Simulation summary

Ga3RhNi3Ge [R3]
functional: DFT (r2SCAN)
D_calc: 9.10 g/cm³
decomposition energy ΔEd (compound minus competing phases): 17 meV per atom
cohesive energy: 4.41 eV/atom
N(EF): 0.25 per eV per atom